Compound & Symmetry & Theory & Calculated density [g/cc] & Energy above the lowest-energy combination of other phases [meV/atom] & E$_{coh}$ per atom [eV per atom] & DOS at the Fermi level [per eV per atom] \\
\hline
AuLuSb & P6$_{3}$/mmc, hexagonal & r2SCAN & 11.44 & 34 & 4.27 & 0.05 \\